We ran RPBE//r²SCAN+rVV10 on the reaction O-WF5* + H2O + H2O → O-WF4(OH)* + HF + H2O (co-reactant's ligand exchange; following O-H* + WF6 → O-WF5* + HF; the grafted W is bonded to one O of the surface) on α-cristobalite SiO2(101) with 4.9 single silanols per nm² (1.63 nm² cell) (remark: r2SCAN+rVV10 missed its lab check on barriers) and found that its activation barrier (from the adsorbed state) is 1.07 eV, its transition-state energy (relative to the separated reactants) is 0.32 eV, its reverse barrier (from the adsorbed products) is 0.96 eV and its overall barrier (largest rise from any state to a later one, desorption included) is 1.32 eV. When Be on C's site in C [Fd-3m] (net spin 2 μB at charge 0 and 1 μB at charge -1) is calculated with HISS (remark: the spin is unsure; such barriers missed their lab check, and real ones can be far lower), the Marcus capture barrier (hole capture at charge -1) is 0.54 eV. We ran r²SCAN with HSE06 band edges on a Cr interstitial defect in rhombohedral BaTiO$_3$ (remark: a lower state may be missing; less sure for a partly filled d or f shell; an unsure finite-size correction; the carriers may be the host's own; a charge may not be stable; the host's gap is unsure) and found that its transition level above valence band (+6/+5) is 0.42 eV and its transition level below conduction band (+6/+5) is 3.54 eV. We ran DFT-LDA on MgO:Be (rock salt, 2 Be_Mg in 16 f.u.) (one quasi-random cell, (111) film clamped to the lattice of TiN, space group P1, pseudocubic axes a ≤ b ≤ c) (remark: not checked against measurements) and found that its lattice constant a is 4.154 Å, its lattice constant b is 4.155 Å, its lattice constant c is 4.167 Å, its volume per formula unit is 17.98 Å³ and its largest deviation of a cell angle from 90° is 1.0 degrees.